Calculated properties

orthorhombic V2Ag5Au3 (Amm2, #38)
functional: SevenNet-0 (machine-learned potential)
remark: doubtful: it relaxed to a cell whose proportions differ from the given one's by over 8%
incompressibility: 117 GPa

tetragonal Ba2Sr2P2O (I4/mmm, #139)
functional: mBEEF
volume per atom: 29 Å³/atom

monoclinic aluminum antimonate (AlSbO4) (P21/c, #14), in the unit cell of ScSbO4
functional: r2SCAN meta-GGA
remark: without LO-TO splitting
ω_max(Γ): 681 cm^-1

orthorhombic sulphuryl chloride (SO2Cl2) (Fdd2, #43), at a pressure of 2 GPa
functional: vdW-DF-cx
volume per atom: 18 Å³/atom